crystal  symmetry  system  functional  remark  result  experimental value
Ca1 H4 Pt1  -  slab model of the (001) surface, thickness t ≈ 10 Å (ordered-cell indices), F substitution at the outermost H sites  HSE06 hybrid DFT  -  calculated lowest direct band-gap energy E_dir 2.575 eV  -
ordered ZrSe1.5Te0.5  Cm, monoclinic  free-standing 2D crystal, number of layers: 2  HSE06+D3  -  calculated E_gap 0.46 eV  -
FeCo5Ni2  I4/mmm  (100) surface, 6.9 Å film  HSE06 hybrid DFT  -  net magnetization 1.82 μB/atom  -
CeFe2P2  I4/mmm  (100) surface, 7.6 Å film  DFT (PBEsol)  -  work function 4.14 eV  -
Cu2 Ru1 Y4 Zn1  R-3m, rhombohedral  -  HSE06 hybrid DFT  doubtful: it includes the strain energy of another functional's geometry  E_f -0.36 eV atom⁻¹  -
yttrium lithium fluoride  I41/a, tetragonal  -  HSE06 hybrid DFT  -  lattice parameter a 5.176 angstrom; c-axis length 10.74 angstrom  a = 5.175, c = 10.74 Å (scheelite type)
Mg7Au  Fm-3m  neutral O interstitial, 64-atom cell, Au-rich  DFT (PBEsol)  doubtful  formation enthalpy -4.71 eV  -
Mg4 O7 Zn3  I4/mmm, tetragonal  -  DFT (PBEsol)  -  polycrystalline shear modulus in the Voigt-Reuss-Hill approximation 97.35 GPa; VRH Young's modulus 245.2 GPa; C11 312.1 GPa; C12 76.16 GPa  -
F6 Hf1 Mn1  R-3, rhombohedral  (10-10) facet, 6.7 Å thick film  HSE06 hybrid DFT  -  largest local magnetic moment (spin contribution) 4.490 Bohr magnetons  -
NbRhCuIn  F-43m  -  r2SCAN meta-GGA  -  lattice parameter a 6.321 angstrom; volumetric mass density 9.841 g/cm^3; mean nearest-neighbour (NN) spacing 2.737 angstrom; minimum distance between any two atoms 2.737 angstrom  -
beta-lutetium pyrosilicate  -  nickel at the silicon position (NiSi), 1/6 substitution  r2SCAN+rVV10  -  net spin magnetisation per cell 4 Bohr magnetons; largest local magnetic moment (spin contribution) 2.118 Bohr magnetons  -
In1 Pd8  -  slab model of the (110) surface, parent-cubic {100} orientation, with a thickness of about 12 Å  SCAN+rVV10  -  density of states within about 0.2 eV of the Fermi energy 1.171 states/eV per atom  -
Np1 S2  P4/nmm, tetragonal  -  DFT (PBEsol)  -  lattice parameter a 3.856 angstrom; c-axis length 7.456 angstrom  -
hexagonal close-packed ruthenium  -  vanadium on a lattice site, 1/36 substitution  r2SCAN meta-GGA  -  energy of substitution -0.65 eV  -
Pt1 Ru5  P-62m, hexagonal  gold at the ruthenium position (AuRu) (next to 3 Pt and 9 Ru), 1/30 substitution  r2SCAN meta-GGA  -  lattice parameter a 4.716 angstrom; c-axis length 4.322 angstrom; average bond length at the dopant site (12 nearest neighbors) 2.744 angstrom; relative change in volume per atom 0.820 %  -
Sc2InS  R3m  -  MACE-MPA-0 (machine-learned potential)  -  mean atomic volume 21.1 Å3/atom  -
LiSr3Be3B3O9F4  R3m  Cl substituting for F (3-fold site), 1 in 8  HSE06 hybrid DFT  -  calculated widest gap in the density of states around EF 6.691 eV; calculated occupied-unoccupied gap 6.691 eV  -
FeNiTe  -  Co substituting for Fe in a sheet, 1 in 8  DFT (PBEsol)  -  work function 4.00 eV  -
ordered ZrIn0.5Al0.5  I-4m2, tetragonal  (100) facet, 8.3 Å thick film  DFT-LDA  -  density of states within about 0.2 eV of the Fermi energy 0.833 states/eV per atom  -
As1 Ba1 Tl1  P3m1, trigonal  -  HSE06 hybrid DFT  -  conduction-band effective mass 0.30 m_e  -
B2 Mo1 V1  Pmc21, orthorhombic  -  SevenNet-0 (machine-learned potential)  -  compression modulus 287 GPa  -
Au1 Cr1 Pt6  P4/mmm, tetragonal  -  PBEsol+DMFT  -  long-time d-shell moment in the paramagnet (maximum over sites) 3.326 Bohr magnetons; maximum short-time (τ = 0) d-shell moment 3.611 Bohr magnetons  -
B2 Hf3  P4/mbm, tetragonal  -  SCAN  -  density of states within about 0.4 eV of the Fermi energy 0.779 states/eV per atom  -
Mo2 Ta1 W3  P4/mmm, tetragonal  bismuth at the tungsten position (BiW) (next to 4 Mo and 4 W), 1/12 substitution  r2SCAN meta-GGA  -  lattice parameter a 3.201 angstrom; c-axis length 9.598 angstrom; average bond length at the dopant site (8 nearest neighbors) 2.833 angstrom; relative change in volume per atom 1.821 %  -